Calculations on Zr3Te2Se (space group R32, No. 155) with DFT-LDA (remark: doubtful: it includes the strain energy of another functional's geometry) yield an E_mix (ref. ZrTe and ZrSe, both P-6m2) of 43.75 meV/atom.